DFT results

[HSE] diamond cubic Si in Fd-3m, substitutional Be, charge -1, spin 1/2, about Cs symmetry, nucleus: Si with 4 Si at 2.36 to 2.37 Å, 2.36 Å from the atom with the most spin, mean of 2 alike (remark: probably depends on the cell's size; the isotropic part lacks core polarization): principal ²⁹Si hyperfine value (smallest in size) = 2.50 MHz, principal ²⁹Si hyperfine value (middle in size) = 3.49 MHz, principal ²⁹Si hyperfine value (largest in size) = -6.11 MHz